First-principles data

We ran r²SCAN+rVV10 on a P monomer on Mo(211) (remark: the slab's magnetism may be an artefact) and found that its adatom–Mo bond length (shortest) at the most stable site is 2.45 angstrom, its adatom z coordinate at its ground-state site, with the clean surface's topmost atom at z = 0 is 1.00 angstrom, its net Bader charge at the lowest-energy adsorption site is -0.95 e and its absolute value of the Hirshfeld-projected spin moment on the adatom, most stable site is 0.00 μB.